{"formula": "Al3InP4", "sg": "No. 160", "case": "-0.75% biaxial strain parallel to (10-10)", "xc": "GGA-PBE", "m_e* [mₑ]": 0.35}